1. YMgGa2 [P4/mmm, no. 123]: r2SCAN main component Vzz of the EFG tensor at Y -2.48 ×10²¹ V/m², quadrupole asymmetry parameter for yttrium 0.00, main component Vzz of the EFG tensor at Mg 0.54 ×10²¹ V/m², quadrupole asymmetry parameter for magnesium 0.00, unsigned quadrupole coupling constant (QCC) of Mg 2.58 MHz, highest Mg NQR frequency 0.775 MHz
2. NiAs-type RhBi: r2SCAN main component Vzz of the EFG tensor at Rh -3.96 ×10²¹ V/m², quadrupole asymmetry parameter for rhodium 0.00, main component Vzz of the EFG tensor at Bi 20.3 ×10²¹ V/m², quadrupole asymmetry parameter for bismuth 0.00, unsigned quadrupole coupling constant (QCC) of Bi 207 MHz, highest Bi NQR frequency 34.6 MHz
3. TiFeIrZn [I-4m2, no. 119]: r2SCAN atomic volume 13.8 A^3/atom
4. Ag5Zn [P-62m, no. 189]: r2SCAN bulk modulus B 104 GPa
5. C4H6MnO6 [P212121]: HSE06 calculated lowest direct bandgap 5.34 eV
6. TaNi5Al4 [P4/mmm, no. 123]: r2SCAN shear modulus 79.9 GPa, Young's modulus E 210 GPa, Poisson's ratio ν 0.31, density ρ 7.94 g/cm^3, modulus of hydrostatic compression 187 GPa, universal elastic anisotropy index 1.8
7. Sc10Ga3Bi3 [P-62m, no. 189]: r2SCAN magnetization 0.026 T, spin polarization at EF -1 %
8. Al2SbSe4 [P4/nnc]: r²SCAN+rVV10 shifted to the HSE06 gap refractive index n (λ → ∞) 2.79, clamped-ion dielectric permittivity ε(∞) 7.80, optical constant n at 589 nm 3.13, optical birefringence (λ → ∞) 0.298, optical birefringence at 589 nm 0.465, Abbe number Vd 5.3
9. La2PdCu [P21/m, no. 11]: r2SCAN number of electrons in occupied 3d states per Cu atom 9.7, centroid of the occupied Cu 3d PDOS (EF = 0) -3.19 eV
10. Sn2SbSe6 [C2/m, no. 12], Mössbauer signal from 121Sb nuclei: r²SCAN+rVV10 isomeric shift of Sb referred to InSb -3.33 mm/s, quadrupole coupling eQV_zz at the Sb site 0.64 mm/s, main component Vzz of the EFG tensor at Sb -1.46 ×10²¹ V/m², quadrupole asymmetry parameter for antimony 0.72
11. YMgPdPt [F-43m, no. 216]: r2SCAN D(EF) with spin-orbit interaction 0.53 per eV per atom
12. NiAu5Ga4 [C2/m, no. 12]: r2SCAN Ni–Ga nearest-neighbor distance 2.40 Å, Au–Ga nearest-neighbor distance 2.59 Å
13. BiRuO4 [C2/c]: r2SCAN mean Bader atomic volume of bismuth 17.8 Å^3, mean Bader atomic volume of ruthenium 9.8 Å^3, mean Bader atomic volume of oxygen 11.7 Å^3
14. WCrNi14 [P4/mmm, no. 123]: r2SCAN D(EF) with spin-orbit interaction 1.15 per eV per atom, E_coh (SOC) 4.67 eV per atom
15. NaAl(SO4)2 (sodium aluminum sulfate) [C2/m, no. 12]: r2SCAN Pugh's ductility index (B/G) 1.36, longitudinal speed of sound 5.93 km/s, transverse sound velocity 3.62 km/s, average sound speed v_avg 3.99 km/s, Debye temperature 525 K, minimal lattice thermal conductivity (k_min) 1.4 W/m-K
16. ordered NbSe0.5S1.5 [P3m1, no. 156]: r²SCAN+rVV10 imaginary part of the interband dielectric function at 3 eV 12, imaginary part of the interband dielectric function at 5 eV 11